CrHf4N5 (space group I4/m) by DFT (PBE) (remark: doubtful: it includes the strain energy of another functional's geometry) → heat of formation -1.60 eV/atom